First-principles data

| Formula | Space group | System | Theory | Remark | Maximum electron drift velocity [10⁷ cm/s] | Field strength at which the electron drift velocity rises to 90% of its maximum [kV/cm] | Field E_peak of maximum electron drift velocity [kV/cm] | Percentage fall in electron velocity from its maximum on doubling the field [%] | Electron drift velocity vd at E = 20 kV/cm [10⁷ cm/s] | Ensemble-averaged electron energy at a field strength of 20 kV/cm [eV] |
|---|---|---|---|---|---|---|---|---|---|---|
| TlGaP2 (thallium gallium phosphide) | I-42d, No. 122 | bands: hse06, direction: fastest, kelvin: 300, field: 20, length: 50, mass: 0.1 | ensemble Monte Carlo (on r2SCAN's valleys corrected by HSE06, with an input set by hand) | with an input chosen by hand | 1.85 | 9.1 | 13 | 24 | 1.62 | 0.358 |